DFT results

Within transition-state theory on r2SCAN+rVV10 (no better than guessing on published processes), the initial uptake of tetrakis(dimethylamido)titanium with no inhibitor on disordered RuO2 overlayer on Ru(0001) (3.8 OH per nm², a model of ruthenium's native oxide) versus amorphous SiO2 with 4.1 OH per square nanometre (precursor pressure of 10 Pa) (remark: this method missed its lab check on sticking probabilities; first steps on ideal surfaces, not a film's selectivity; one patch of a glass that a learned potential made; the slab has a lower form; this approach missed its lab check on selectivity; uptake on SiO2 may be too high; uptake on oxidised Ru may be too high) is found to have a decimal log of the ratio of uptake rates on oxidized Ru and on SiO2 at 150 °C of 0.0, a decimal log of the ratio of uptake rates on oxidized Ru and on SiO2 at 250 °C of 0.0 and a decimal log of the ratio of uptake rates on oxidized Ru and on SiO2 at 350 °C of 0.6.